Formula	Symmetry	Case	Method	Remark	Result
rhombohedral LaAlO3	-	Re_Al	r2SCAN	-	Q_Bader(Re), q = +4 3.06 e; Q_Bader(Re), q = +3 2.82 e; Q_Bader(Re), q = +2 2.54 e; Q_Bader(Re), q = +1 2.22 e; Q_Bader(Re), q = 0 1.84 e; Q_Bader(Re), q = -1 1.47 e
As2Se3	C2/m	Re on As's site, on the 4i site with 6 Se neighbours at a mean 2.68 Å	r²SCAN+rVV10	this charge state isn't settled	Q_Bader(Re), q = +4 1.09 e; Q_Bader(Re), q = -2 0.73 e